DFT results

Calculations on Ti5Co7 [P-3m1] with r²SCAN (remark: doubtful; without LO-TO splitting) yield a highest phonon wavenumber at q = 0 (without LO–TO splitting) of 348 cm-1.
Calculations on Ag2Cr2SiS6 [C2/m] with PET-OMat-S (machine-learned potential) (remark: not the ground state; without LO-TO splitting) yield a highest phonon wavenumber at q = 0 (without LO–TO splitting) of 418 cm-1.
With GGA-PBEsol, we obtain for BaSr2Pd2 [Cmc21] (remark: without LO-TO splitting) a highest phonon wavenumber at q = 0 (without LO–TO splitting) of 128 cm-1.
With GGA-PBEsol, we obtain for SrLa4Ag5 [P4/mmm] (remark: without LO-TO splitting) a highest phonon wavenumber at q = 0 (without LO–TO splitting) of 115 cm-1.
With MACE-MPA-0 (machine-learned potential), we obtain for ScCo4Sb2 [P42/mnm] (remark: without LO-TO splitting) a highest phonon wavenumber at q = 0 (without LO–TO splitting) of 253 cm-1.
Calculations on Cd5S2SeTe2 [Cm] with GGA-PBEsol (remark: without LO-TO splitting) yield a highest phonon wavenumber at q = 0 (without LO–TO splitting) of 275 cm-1.
With GGA-PBEsol, we obtain for Sc2TiAs3 [I4/mmm] (remark: without LO-TO splitting) a highest phonon wavenumber at q = 0 (without LO–TO splitting) of 285 cm-1.
Calculations on Y3Au4Ga2 [C2/m] with GGA-PBEsol (remark: without LO-TO splitting) yield a highest phonon wavenumber at q = 0 (without LO–TO splitting) of 216 cm-1.
With GGA-PBEsol, we obtain for La2Rh3Zn [P63/mmc] (remark: without LO-TO splitting) a highest phonon wavenumber at q = 0 (without LO–TO splitting) of 244 cm-1.
Calculations on Zr2Co3Si4 [Cmce] with GGA-PBEsol (remark: without LO-TO splitting) yield a highest phonon wavenumber at q = 0 (without LO–TO splitting) of 438 cm-1.
Calculations on ZrSi2O6 [C2/c] with MACE-MPA-0 (machine-learned potential) (remark: without LO-TO splitting) yield a highest phonon wavenumber at q = 0 (without LO–TO splitting) of 1034 cm-1.
With PET-OMat-S+D3(BJ) (machine-learned potential), we obtain for Sn4SSe7 [Cm] (remark: without LO-TO splitting) a highest phonon wavenumber at q = 0 (without LO–TO splitting) of 277 cm-1.
Calculations on CoNiCuAl [F-43m] with EAM (force field) (remark: without LO-TO splitting) yield a highest phonon wavenumber at q = 0 (without LO–TO splitting) of 306 cm-1.
With GGA-PBEsol, we obtain for CsRbO [R3m] (remark: without LO-TO splitting) a highest phonon wavenumber at q = 0 (without LO–TO splitting) of 278 cm-1.
With GGA-PBEsol, we obtain for Fe2HfF8 [I-42m] (remark: without LO-TO splitting) a highest phonon wavenumber at q = 0 (without LO–TO splitting) of 593 cm-1.
Calculations on ScPtIn2 [I4/mmm] with SevenNet-0 (machine-learned potential) (remark: doubtful: it relaxed to a cell whose proportions differ from the given one's by over 8%; without LO-TO splitting) yield a highest phonon wavenumber at q = 0 (without LO–TO splitting) of 204 cm-1.
With SevenNet-0 (machine-learned potential), we obtain for Nb2RhCo2 [P4/mbm] (remark: without LO-TO splitting) a highest phonon wavenumber at q = 0 (without LO–TO splitting) of 284 cm-1.
Calculations on Sn2Si7C [R3m] with GGA-PBEsol (remark: without LO-TO splitting) yield a highest phonon wavenumber at q = 0 (without LO–TO splitting) of 714 cm-1.
Calculations on W3Cr [Fm-3m] with DFT-LDA (remark: without LO-TO splitting) yield a highest phonon wavenumber at q = 0 (without LO–TO splitting) of 251 cm-1.
Calculations on YAgAl [P-6m2] with GGA-PBEsol (remark: without LO-TO splitting) yield a highest phonon wavenumber at q = 0 (without LO–TO splitting) of 282 cm-1.
Calculations on MgMnSi [P4/nmm] with GGA-PBEsol (remark: without LO-TO splitting) yield a highest phonon wavenumber at q = 0 (without LO–TO splitting) of 381 cm-1.
Calculations on Pd2AuGa2 [P4/mbm] with PET-OMat-S (machine-learned potential) (remark: without LO-TO splitting) yield a highest phonon wavenumber at q = 0 (without LO–TO splitting) of 230 cm-1.
With GGA-PBEsol, we obtain for MnCu2Zn6 [C2/m] (remark: not the ground state; without LO-TO splitting) a highest phonon wavenumber at q = 0 (without LO–TO splitting) of 235 cm-1.
With SevenNet-l3i5 (machine-learned potential), we obtain for Y2CuAl3 [P63/mmc] (remark: without LO-TO splitting) a highest phonon wavenumber at q = 0 (without LO–TO splitting) of 306 cm-1.
With SevenNet-0 (machine-learned potential), we obtain for Ba2Bi2O2Te3 [C2/m] (remark: without LO-TO splitting) a highest phonon wavenumber at q = 0 (without LO–TO splitting) of 473 cm-1.
Calculations on Pd2AgCuIn [R3m] with PET-OMAD-S (machine-learned potential) (remark: without LO-TO splitting) yield a highest phonon wavenumber at q = 0 (without LO–TO splitting) of 212 cm-1.
Calculations on La4Pd2Sn5 [C2/m] with PET-OMAD-S (machine-learned potential) (remark: without LO-TO splitting) yield a highest phonon wavenumber at q = 0 (without LO–TO splitting) of 182 cm-1.
Calculations on Ca5MnP4 [Cm] with MACE-MPA-0 (machine-learned potential) (remark: not the ground state; without LO-TO splitting) yield a highest phonon wavenumber at q = 0 (without LO–TO splitting) of 260 cm-1.
With GGA-PBEsol, we obtain for Cs3PtO4 [I4/mmm] (remark: without LO-TO splitting) a highest phonon wavenumber at q = 0 (without LO–TO splitting) of 711 cm-1.
With GGA-PBEsol, we obtain for FeCo3Pd3 [Imm2] (remark: without LO-TO splitting) a highest phonon wavenumber at q = 0 (without LO–TO splitting) of 266 cm-1.
With MACE-MPA-0 (machine-learned potential), we obtain for RbY2TlS4 [P-6m2] (remark: without LO-TO splitting) a highest phonon wavenumber at q = 0 (without LO–TO splitting) of 315 cm-1.
With PET-OMat-S (machine-learned potential), we obtain for MnFe2Ni3 [Amm2] (remark: without LO-TO splitting) a highest phonon wavenumber at q = 0 (without LO–TO splitting) of 287 cm-1.